## one H trapped in an O vacancy in amorphous InGaZnO4
r2SCAN results
remark: a learned potential made the glass; not checked against measurements; leaves out levels buried in the valence band; some of its traps are shallow in r2SCAN, and may ionise in a larger cell
site-to-site spread (SD) of the occupied defect Kohn-Sham eigenvalue, charge state -1: 0.32 eV

## an O vacancy holding one H in amorphous Ga-Zn oxide (Ga:Zn = 5:1)
HSE06 (relaxed in HSE06) results
remark: a learned potential made the glass; not checked against measurements; leaves out levels buried in the valence band
site-to-site spread (SD) of the occupied defect Kohn-Sham eigenvalue, charge state -1: 0.30 eV